Computed values

According to r2SCAN+rVV10 with HSE06 band edges, tetragonal ZnP2(001)/c-BN(100) has a hole barrier from the film into the substrate of 0.09 eV and an electron barrier from the substrate into the film of -3.58 eV.
According to r2SCAN, CsMn(CN)3 (Fm-3m) (at 300 kelvin) has a heat-capacity-weighted anharmonic linewidth-to-frequency ratio in percent of 1.6.
According to r2SCAN+rVV10, BaMo6Te3S3 (P-6) has a η of the EFG at S of 0.54.
At the r2SCAN+U level, Ca2CoRuO6 (P-1) shows a conduction-band effective mass of 1.40 m0.
According to r2SCAN+rVV10, Rb2Ag2HgCl6 (R-3m) has a V_zz at the Rb nucleus of -0.046 ×10²¹ V/m², a magnitude of the Rb quadrupole coupling constant of 0.150 MHz and a frequency of the uppermost Rb NQR line of 0.075 MHz.
At the r2SCAN+rVV10 shifted to the HSE06 gap level, C12H6F4 (P-1) shows an Abbe coefficient of 10.
According to HSE06, F on Te's site in Cu2MgSnTe4 (I-42m) (remark: further charges may be stable) has an E(+1/−1) - E_VBM of 0.38 eV and an E_CBM - E(+1/−1) of 0.55 eV.
At the r2SCAN level, K3MoO3(PO4) (C2/m) (at 300 kelvin) shows a 90% thermal conductivity accumulation frequency at 100 nm grain size of 411 cm^-1.